crystal & space group & theory & average vibrational frequency of the barium atoms [1/cm] & average vibrational frequency of the yttrium atoms [1/cm] & average vibrational frequency of the indium atoms [1/cm] & average vibrational frequency of the sulfur atoms [1/cm] \\
\hline
Ba$_3$YInS$_6$ & R$\bar{3}$c, no. 167 & r2SCAN+rVV10 & 88 & 147 & 126 & 209 \\